First-principles data

When CuGe10SbTe12 [P-3m1] is calculated with r2SCAN+D4, the ΔH_f is 0.0 eV atom⁻¹.

We ran r2SCAN on SrCs2I4 [Pbca] and found that its ΔH_f is -1.9 eV atom⁻¹.

We ran r2SCAN on GeNb6O16 [Cc] and found that its ΔH_f is -2.7 eV atom⁻¹.

We ran rev-vdW-DF2 on Rh9N2H6As9S9 [P2_1] and found that its ΔH_f is -0.6 eV atom⁻¹.

When In4As3P [P-43m] is calculated with r2SCAN+rVV10, the ΔH_f is -0.4 eV atom⁻¹.

We ran r2SCAN on K17CuC18O18N18 [C2] and found that its ΔH_f is -1.1 eV atom⁻¹.

We ran r2SCAN on RhScGe [P-62m] and found that its ΔH_f is -1.1 eV atom⁻¹.

We ran r2SCAN on Zr2Gd6LaNaN10 [P-6m2] and found that its ΔH_f is -1.7 eV atom⁻¹.

We ran HSE06 on AlAgCa3As2Se2 [P2_1/c] and found that its ΔH_f is -1.4 eV atom⁻¹.

When In2Fe5Ti6 [Cmmm] is calculated with PBEsol, the ΔH_f is -0.3 eV atom⁻¹.

We ran r2SCAN on BaPt4Cu [P-6m2] and found that its ΔH_f is -0.6 eV atom⁻¹.

We ran HSE06+D3 on HfSrSe3 [Pnma] and found that its ΔH_f is -1.9 eV atom⁻¹.